First-principles data

We ran r2SCAN+U+rVV10 on KMnTiCl₆ in C2/c, no. 15 and found that its valence band effective density of states N_v at 300 K is 4.4e+20 cm⁻³, its splitting between the top valence band and the next same-spin band is 0.00 eV and its E_VBM − E_VBM(opposite spin) is 1.90 eV.

When KVBrCl₆ in C2, no. 5 is calculated with r2SCAN+rVV10, the valence band effective density of states N_v at 300 K is 3.2e+20 cm⁻³, the splitting between the top valence band and the next same-spin band is 0.56 eV and the E_VBM − E_VBM(opposite spin) is 0.62 eV.

We ran r2SCAN+U on LiTiSi₂O₆ clinopyroxene in C2/c, no. 15 and found that its valence band effective density of states N_v at 300 K is 9.2e+20 cm⁻³, its splitting between the top valence band and the next same-spin band is 0.02 eV and its E_VBM − E_VBM(opposite spin) is 2.98 eV.

When Ni₃Sn₂V(PO₄)₆ in R3, no. 146 is calculated with r2SCAN+U, the valence band effective density of states N_v at 300 K is 1.5e+21 cm⁻³, the splitting between the top valence band and the next same-spin band is 0.14 eV and the E_VBM − E_VBM(opposite spin) is 0.13 eV.